DFT results

Compound & Space group & Theory & Elastic constant C44 [GPa] & Poisson's ratio (Hill average) & Longitudinal speed of sound in a polycrystal [km/s] & Transverse speed of sound in a polycrystal [km/s] & Elastic Debye temperature [K] \\
\hline
LiNbRhTl & #216 & r2SCAN meta-GGA & 74.73 & 0.332 & 4.579 & 2.297 & 304.0 \\